DFT results

With DFT-r2SCAN, we obtain for Zn2GaAsS2 (space group Imm2) a binding energy of a hydrogen-like acceptor of 73.6 meV, an orbital radius of a hydrogen-like acceptor of 8.6 Å, a binding energy of a hydrogen-like donor of 19.8 meV, an orbital radius of a hydrogen-like donor of 35.7 Å and a static permittivity that screens a point charge of 10.2.

With DFT-r2SCAN, we obtain for double perovskite strontium zinc tungstate (space group P21/c) a formation energy of -2.7 eV/atom.

With DFT-r2SCAN, we obtain for Tb2TeS2 (space group Immm) a density of 5.53 g/cm³ and an energy above competing phases of -2 meV/atom.

Calculations on La2YMgO5Cl (space group P21/c) with r2SCAN+rVV10 yield a bulk modulus of 91 GPa.

Calculations on MgW5O16 (space group Pc) with r2SCAN+U yield a volume of 13 Å³/atom.

With HSE06 with spin-orbit coupling where it matters, over all directions, we obtain for wolframite InTaO4 (space group P2/c) an electron effective mass of 1.08 m_e.

Calculations on VNi3 (space group P63/mmc) with DFT-r2SCAN yield a largest atomic moment of 0.51 μB, a magnetisation of 0.00 T, a size of the spin polarisation at Fermi level of 0.00 % and a lead of parallel spins over the best other order of -7 meV per magnetic atom.

Calculations on ordered Hf1.5Zr0.5N (space group C2/m) with DFT-r2SCAN yield a magnetic moment of 0.0 μB/atom.